Computed values

formula  symmetry  system  method  remark  result
GaHf4S8  F-43m  -  MS0  -  density of electronic states g(E) within roughly 0.4 eV on either side of the Fermi level 0.393 states/eV per atom
Al7GaP2As6  Pm  +2% biaxial strain in the (100) plane  HSE06  -  longest center-to-vertex distance in the Ga coordination polyhedron 2.501 Å; lattice strain perpendicular to the (100) planes -1.500 %
Mo4Se3Te5  -  sheet  r2SCAN  doubtful  work function 5.16 eV
HgAu2SiSe4  Pmn21  -  PBEsol  doubtful  directionally averaged hole effective mass (harmonic mean) 0.646 m₀
V3Ta3Ti2  Immm  -  N12  -  density of electronic states g(E) within roughly 0.2 eV on either side of the Fermi level 1.647 states/eV per atom
Y2CoReCSi2  Cm  -  r2SCAN  -  average distance from the Re site to the atoms in its nearest-neighbour shell 1.888 Å
PbNiFe2  P4/mmm  -  r2SCAN  -  density of electronic states g(E) within roughly 0.2 eV on either side of the Fermi level 0.709 states/eV per atom; ⟨vF⟩ 3.921 10⁵ m/s; spin polarisation near the Fermi level -46.33 %; c11 165.2 GPa; c12 143.3 GPa; c13 91.44 GPa
Ni3Ge4  R-3m  -  SCAN  doubtful: it includes the strain energy of another functional's geometry  ΔHf -0.27 eV/atom
PdS2Br6  P-1  at 8 GPa  r2SCAN+rVV10  doubtful: two programs disagree under rev-vdW-DF2  lattice parameter b 7.176 Å
CuAgCa2S2F2  P-4m2  -  r2SCAN  -  average volume per atom 16.1 Å^3/atom
SnCo2Fe  P4/mmm  -0.8% biaxial strain in the (001) plane  PBEsol  -  lattice strain perpendicular to the (001) planes 1.276 %
ScAgTiSe4  Imma  -  HSE06  -  calculated direct band gap 0.356 eV; directionally averaged hole effective mass (harmonic mean) 0.249 m₀
Pt3Co3Ni4  P3m1  -  MACE-MPA-0 (machine-learned potential)  without LO-TO splitting  maximum zone-center phonon frequency (no LO-TO splitting) 263 cm-1
AlB2As3  P63mc  -  HSEsol  -  calculated direct band gap 1.266 eV
MoW3O12  I4mm  -2.4% uniaxial strain along [100]  PET-OMAD-S (machine-learned potential)  -  average volume per atom 13.8 Å^3/atom
Ti3Si4C7  R3m  +1.6% biaxial strain in the (0001) plane  HLE16  doubtful  average electron effective mass 1.00 m₀